## TlZnP3O9 [Pbcm]
HSE results
calculated min. direct gap: 5.70 eV
calculated band gap with SOC: 5.49 eV
calculated minimum vertical band gap in the presence of SOC: 5.49 eV

## Ca3YRhO6 [R-3c]
HSE results
calculated min. direct gap: 4.19 eV
calculated band gap with SOC: 4.13 eV

## TbY4N5 [I4/mmm]
HSE results
remark: 4f levels left out
calculated min. direct gap: 1.13 eV

## C11H21NO7 [P21]
HSE results
calculated min. direct gap: 5.45 eV
calculated band gap with SOC: 5.42 eV

## Mg2SnSiN4 [I-42m]
HSE results
calculated min. direct gap: 3.18 eV
calculated band gap with SOC: 2.67 eV
calculated minimum vertical band gap in the presence of SOC: 3.18 eV

## LiBiUS4 [Imma]
HSE results
calculated min. direct gap: 2.49 eV

## Sm2GeB2O8 [Pbcn]
HSE results
remark: 4f levels left out
calculated min. direct gap: 6.66 eV

## Na2InPuBr6 [R3]
HSE results
calculated min. direct gap: 2.74 eV

## strontium tungstate [P4/nbm]
HSE results
calculated min. direct gap: 5.36 eV
calculated band gap with SOC: 5.34 eV
calculated minimum vertical band gap in the presence of SOC: 5.34 eV

## Mn3TeO8 [C2/m]
HSE results
calculated min. direct gap: 2.31 eV
calculated band gap with SOC: 2.17 eV

## Ca2Zn7F18 [P-1]
HSE results
calculated min. direct gap: 6.71 eV
calculated band gap with SOC: 6.67 eV

## C2H6O2S [Cmcm]
HSE results
calculated min. direct gap: 7.99 eV
calculated band gap with SOC: 7.99 eV

## AmV2O5 [Pmmn]
HSE results
calculated min. direct gap: 0.51 eV

## CsLiPu2F8 [P2/m]
HSE results
calculated min. direct gap: 3.59 eV

## Fr2CeAgCl6 [Fm-3m]
r2SCAN+U results
calculated min. direct gap: 2.09 eV
calculated band gap with SOC: 2.05 eV

## Li2ZnSiTe4 [I-4]
HSE results
calculated min. direct gap: 2.64 eV
calculated band gap with SOC: 2.12 eV
calculated minimum vertical band gap in the presence of SOC: 2.54 eV